First-principles data

Compound & Space group & Theory & Bulk modulus [GPa] \\
\hline
Ca$_{2}$Al$_{2}$SiGeO$_{8}$F$_{2}$ & C2, monoclinic & r²SCAN & 132 \\